Simulation summary

Ruddlesden-Popper Sr₂SnO₄ (I4/mmm), V_{O}[0], O-rich growth conditions, 4c site at fractional coordinates (0, 0.5, 0); r²SCAN; formation energy of the unrelaxed defect 5.16 eV; net magnetic moment change Δμ 0.0 μ_B
tetragonal BaTe₂ (I4/mcm), Se_{Te}, Δμ at the growth limit of lowest defect ΔH_f; r²SCAN+rVV10 with HSE06 band edges; E_form at the VBM (q = 0) 0.31 eV; E_form at the VBM (q = -1) 1.31 eV; E_form at the VBM (q = -2) 2.56 eV
trigonal Sr₃Te₂Se(10-11) (P-3m1), a half layer of Se termination above Sr; r²SCAN+rVV10; outward shift δz of outer Se atoms with respect to mid-slab -0.20 Å
hexagonal LaF₃(11-20) (P6₃cm), a half layer of F termination above F, from the bulk band edges; HSE; electron affinity 0.18 eV
rhombohedral Y₈SiAs₄S₃(01-12) (R-3m), Y₄SiAs₂S termination above Y₄As₂S₂ and, on the other side, Y₄As₂S₂ termination above Y₄SiAs₂S; r²SCAN; averaged surface energy E_surf 0.73 J/m²; directionally averaged mean tensile surface stress f 1.4 N/m
monoclinic Ba₆IrO₂ (C2/c); r²SCAN+rVV10; magnetic moment per atom 0.07 Bohr magnetons per atom
triclinic Hf₂MoO₆(010) (P-1), Hf termination above O, from the bulk band edges; HSE; VBM depth below vacuum 6.35 eV
tetragonal V₇Sn(110) (I4/mmm), V₃Sn termination above 4 V; r²SCAN; work function φ 3.58 eV